SevenNet-l3i5 (machine-learned potential) gives Cd1 Hg1 Mg2 Te5 Zn1 (#8) a K<sub>0</sub> of 35 GPa.
LDA gives Y2SnSe4 (C2/m) a K<sub>0</sub> of 47 GPa.
SevenNet-l3i5 (machine-learned potential) predicts that F3 Na3 O3 Te1 (#146) has a K<sub>0</sub> of 42 GPa.
PBEsol gives YHfAu2Ge2 (P-3m1) a K<sub>0</sub> of 113 GPa.
PBEsol gives C2 Ti1 V1 (#187) a K<sub>0</sub> of 232 GPa.
MACE-MPA-0 (machine-learned potential) gives Lu2 O12 Sc4 Ta1 (#1) a K<sub>0</sub> of 156 GPa.
PBEsol predicts that Au2 Ge1 La1 Zn1 (#119) has a K<sub>0</sub> of 104 GPa.
PBEsol gives Ga2 Mn1 O4 (#82) a K<sub>0</sub> of 90 GPa.
HISS+SOC predicts that Ag2 F4 Zn1 (#82) has a K<sub>0</sub> of 26 GPa.
PET-MAD-S 1.6+D3(BJ) (machine-learned potential) gives I6 Lu1 Na3 (#146) a K<sub>0</sub> of 17 GPa.
SevenNet-l3i5 (machine-learned potential) gives Al4 Co1 Cu1 Ti4 (#38) a K<sub>0</sub> of 124 GPa.
PET-OMat-S (machine-learned potential) predicts that N4 Nb2 Ta1 Zr1 (#99) has a K<sub>0</sub> of 281 GPa.
SOGGA gives LaYCuZn (F-43m) a K<sub>0</sub> of 62 GPa.
MACE-MPA-0+D3(BJ) (machine-learned potential) predicts that In2 O8 Sn1 Te1 (#65) has a K<sub>0</sub> of 161 GPa.
PBEsol predicts that Al1 In3 P2 Sb2 (#25) has a K<sub>0</sub> of 56 GPa.
PBEsol gives V2GeSi3 (Amm2) a K<sub>0</sub> of 175 GPa.
r2SCAN gives Co3Ag2Sn (C2/m) a K<sub>0</sub> of 116 GPa.
PBEsol gives Ag2 Ga1 Pd1 (#69) a K<sub>0</sub> of 127 GPa.
PBEsol gives Pb1 Ta2 (#139) a K<sub>0</sub> of 159 GPa.
PET-MAD-S 1.6 (machine-learned potential) gives Ac2NSeI (C2/m) a K<sub>0</sub> of 39 GPa.
HSE06 gives C1 Nb2 Si1 (#194) a K<sub>0</sub> of 228 GPa.
PBEsol predicts that ScPb2TaO6 (Amm2) has a K<sub>0</sub> of 121 GPa.
PET-OMAD-S (machine-learned potential) gives Au1 C1 Nb2 (#194) a K<sub>0</sub> of 189 GPa.
rev-vdW-DF2 predicts that HgPb2I4 (C2/m) has a K<sub>0</sub> of 6 GPa.
PET-OMAD-S+D3(BJ) (machine-learned potential) predicts that YSc2In2N5 (R-3m) has a K<sub>0</sub> of 190 GPa.
PBEsol predicts that Al3 As2 Bi1 Ga1 Sb1 (#8) has a K<sub>0</sub> of 57 GPa.
PET-OMat-S (machine-learned potential) predicts that Cd4 Mg1 S2 Se3 (#44) has a K<sub>0</sub> of 48 GPa.
PET-OMAD-S (machine-learned potential) gives Cu1 Na1 S1 (#194) a K<sub>0</sub> of 48 GPa.
PBEsol predicts that Ag3 As1 K3 P1 (#160) has a K<sub>0</sub> of 28 GPa.
PBEsol gives Ni6 Si4 Ta1 (#187) a K<sub>0</sub> of 219 GPa.
PET-OMAD-S (machine-learned potential) gives Ga1 N6 Sc5 (#47) a K<sub>0</sub> of 194 GPa.
PBEsol gives Al1 Rh1 Ru1 Ti1 (#216) a K<sub>0</sub> of 228 GPa.